Relaxed structures from a DFT study of the gas-phase oxidative addition Pt(CH3)2(cod) + HBr → PtH(CH3)2(cod)Br; cod: 1,5-cyclooctadiene

They can include metastable forms and fragments. Learned potentials proposed many of the starting structures.

A free molecule (1 Br, 10 C, 19 H and 1 Pt atoms, singlet), relaxed in ωB97X-D3(BJ):
31
pbc="F F F"
Pt 0.954 0.773 -0.3
Br 0.24 2.281 -2.239
C 1.485 2.485 0.691
H 2.546 2.726 0.55
H 0.878 3.308 0.293
H 1.29 2.352 1.767
C 2.176 -0.134 1.138
H 2.653 -1.042 0.742
H 2.977 0.561 1.424
H 1.622 -0.4 2.049
C -0.833 0.136 1.218
H -0.412 0.571 2.129
C -1.391 0.988 0.309
H -1.386 2.059 0.536
C -2.216 0.578 -0.887
H -2.267 1.444 -1.558
H -3.247 0.376 -0.544
C -1.699 -0.64 -1.684
H -2.135 -1.569 -1.286
H -2.073 -0.547 -2.714
C -0.193 -0.825 -1.759
H 0.288 -0.545 -2.698
C 0.544 -1.534 -0.853
H 1.558 -1.823 -1.146
C 0.007 -2.189 0.4
H 0.861 -2.423 1.051
H -0.435 -3.164 0.126
C -1.031 -1.371 1.197
H -2.043 -1.576 0.817
H -1.027 -1.733 2.237
H 2.31 0.875 -1.007

A free molecule (1 Br, 10 C, 19 H and 1 Pt atoms, singlet), relaxed in ωB97X-D3(BJ):
31
pbc="F F F"
Pt 0.804 0.69 -0.026
Br -0.428 2.94 0.08
C 2.178 1.41 1.32
H 3.211 1.224 0.995
H 2.015 2.489 1.427
H 2.021 0.92 2.294
C 1.957 1.564 -1.485
H 2.813 0.935 -1.764
H 1.317 1.73 -2.365
H 2.316 2.538 -1.131
C -0.033 -1.014 1.403
H 0.838 -1.154 2.049
C -0.81 0.097 1.606
H -0.522 0.791 2.402
C -2.183 0.317 1.012
H -2.424 1.379 1.144
H -2.917 -0.258 1.606
C -2.337 -0.044 -0.481
H -2.678 -1.085 -0.592
H -3.139 0.582 -0.897
C -1.107 0.145 -1.355
H -1.111 1.014 -2.018
C -0.147 -0.811 -1.566
H 0.529 -0.67 -2.415
C -0.091 -2.176 -0.912
H 0.935 -2.556 -1.026
H -0.74 -2.87 -1.476
C -0.479 -2.212 0.58
H -1.568 -2.319 0.687
H -0.045 -3.119 1.027
H 1.825 -0.475 -0.12
